K8Ag2Au2Bi3Sb in Cm, #8 by r2SCAN (remark: doubtful: it includes the strain energy of another functional's geometry) => energy of mixing from K4AgAuSb2 and K4AgAuBi2 in the C2/m structure 0.590 meV/atom